Computed values

Within r2SCAN meta-GGA, Ba$_2$CoN$_2$ (I4/mmm) is found to have a B/G of 2.29, a P-wave velocity V$_P$ of 4.26 km/s, a transverse elastic wave velocity v$_t$ of 2.24 km/s, a v$_m$ of 2.50 km/s, a Θ$_D$ of 266 K and a minimum phonon thermal conductivity of 0.62 W/(m·K).
The 119Sn Mössbauer spectrum of V6SnAs (Pm-3) was studied in r2SCAN meta-GGA, where its tin isomer shift referenced to SnO$_2$ or CaSnO$_3$ equals 1.43 mm/s and its QS(Sn) equals 0.00 mm/s.
FrIF$_4$ (I4/mcm) was studied in r²SCAN shifted to the HSE06 gap, where its n(E ⊥ c) at 589 nm equals 1.57 and its RI at 589 nm (along c) equals 1.68.
Within r2SCAN meta-GGA, Zr$_5$Co$_2$Rh (I4/mcm) is found to have a smallest cobalt–cobalt separation d$_{min}$ of 2.45 angstrom, a nearest-neighbour Zr–Co distance of 2.60 angstrom and a nearest-neighbour Zr–Rh distance of 2.84 angstrom.
Within r2SCAN meta-GGA, HfZrSb (Pnma) is found to have a real dielectric function ε$_1$(633 nm) of 3.5 and an imaginary dielectric function ε$_2$(633 nm) of 18.
Within r²SCAN+U, KAgPuBr$_6$ (P$\bar{3}$1c) is found to have a mean atomic volume of 36.3 Å^3/atom.
La2AmO5 (C2/c) was studied in r2SCAN meta-GGA, where its E$_{hull}$ equals 16 meV/atom, its energy of cohesion equals 6.49 eV per atom, its mass per unit volume equals 7.59 g cm⁻³ and its formation energy E$_f$ calculated with spin–orbit coupling (SOC) equals -3.496 eV per atom.
Within r2SCAN meta-GGA, RhAu2Zn2 (Cmmm) is found to have an absorption cross section per unit volume of a small sphere in water from 400 to 700 nm of 22 μm²/μm³ and an absorption cross section per unit volume of a small sphere in water from 700 to 1350 nm of 4.2 μm²/μm³.